First-principles data

compound	system	functional	remark	tensile surface stress along the 6.69 Å in-plane lattice vector (compression negative) [N/m]	surface stress perpendicular to the 6.69 Å cell edge (tensile positive) [N/m]	unsigned shear surface stress along the cell's 6.69 Å side [N/m]
unsupported 5-cation-layer HfO2 (-111) slab cleaved from the monoclinic P21/c phase	surface loading of 1 NH3 for every 44 Å² of each face	r2SCAN+rVV10	not checked against measurements	4.08	2.60	0.32